DFT results

[hybrid DFT (HSE06)] c-boron nitride, Ti incorporated on the B sublattice (Ti_{B}), charge 0, spin 1/2, about D2d symmetry, nucleus: N with 3 B at 1.52 to 1.53 Å and 1 Ti at 1.85 Å, 1.85 Å from the atom with the most spin, mean of 4 alike: nitrogen-14 hyperfine interaction tensor eigenvalue closest to zero = -2.46 MHz, principal component of A(¹⁴N) with the second-largest magnitude = -3.85 MHz, ¹⁴N hyperfine A-tensor eigenvalue with the largest absolute value = -4.25 MHz, core polarisation term of the ¹⁴N isotropic HFCC = 0.48 MHz
[hybrid DFT (HSE06)] AlN (aluminium nitride), Be–Zn defect pair (Be_{Al}–Zn_{Al}), charge +1, spin 3/2, about Cs symmetry, nucleus: N with 3 Al at 1.89 Å, with the most spin (remark: a lower, rearranged state exists; a state with opposed spins is lower; the ground state is unsure): nitrogen-14 hyperfine interaction tensor eigenvalue closest to zero = -4.21 MHz, principal component of A(¹⁴N) with the second-largest magnitude = -4.48 MHz, ¹⁴N hyperfine A-tensor eigenvalue with the largest absolute value = 31.2 MHz, core polarisation term of the ¹⁴N isotropic HFCC = -11.8 MHz
[hybrid DFT (HSE06)] GaN (gallium mononitride), Be–Mn defect pair (Be_{Ga}–Mn_{Ga}), charge -1, spin 2, about Cs symmetry, nucleus: N with 1 Be at 1.83 Å, 1 Mn at 1.92 Å and 2 Ga at 1.97 Å, 1.92 Å from the atom with the most spin: nitrogen-14 hyperfine interaction tensor eigenvalue closest to zero = -0.98 MHz, principal component of A(¹⁴N) with the second-largest magnitude = -1.24 MHz, ¹⁴N hyperfine A-tensor eigenvalue with the largest absolute value = -7.71 MHz, core polarisation term of the ¹⁴N isotropic HFCC = 1.55 MHz
[hybrid DFT (HSE06)] HfSiO4 (I41/amd), N on O's site next to N on O's site, charge -1, spin 1/2, about C1 symmetry, nucleus: N with 1 Si at 1.70 Å and 2 Hf at 2.14 to 2.24 Å, part of the defect and with the most spin (remark: this charge is never the stable one): nitrogen-14 hyperfine interaction tensor eigenvalue closest to zero = -12.1 MHz, principal component of A(¹⁴N) with the second-largest magnitude = -13.3 MHz, ¹⁴N hyperfine A-tensor eigenvalue with the largest absolute value = 91.7 MHz, core polarisation term of the ¹⁴N isotropic HFCC = -34.7 MHz